DFT results

## Sc5IrZn4 (space group P4/mmm)
BEEF-vdW results
density of states within about 0.2 eV of the Fermi energy: 0.850 states/eV per atom

## L12 AgCu3(1 1 1) slab (space group #221), 4.3 Å thick film
LDA (VWN) results
density of states within about 0.2 eV of the Fermi energy: 0.301 states/eV per atom

## tetragonal FePt4Ni4 (space group #139)
GGA-PBEsol results
density of states within about 0.2 eV of the Fermi energy: 0.948 states/eV per atom
spin polarization near the Fermi level: -26.73 %
Hill shear modulus: 104.6 GPa
E_VRH: 275.0 GPa
elastic constant C11: 407.3 GPa
elastic constant C12: 137.6 GPa

## tetragonal Ru3RhAl4(1 0 0) slab (space group #139), 6.3 Å thick film
DFT-LDA results
remark: doubtful
density of states within about 0.2 eV of the Fermi energy: 0.808 states/eV per atom

## tetragonal YTi2Rh2(1 0 0) slab (space group #139), 4.2 Å thick film
r2SCAN meta-GGA results
density of states within about 0.2 eV of the Fermi energy: 1.161 states/eV per atom

## tetragonal BaY4In5 (space group #123)
SOGGA results
remark: doubtful
density of states within about 0.2 eV of the Fermi energy: 0.582 states/eV per atom

## monoclinic Au5Ga2Ge2 (space group #12)
r²SCAN+SOC results
density of states within about 0.2 eV of the Fermi energy: 0.361 states/eV per atom

## tetragonal SrMgZnGe2(1 0 0) slab (space group #119), 10.9 Å thick film
GGA-PBEsol results
density of states within about 0.2 eV of the Fermi energy: 0.410 states/eV per atom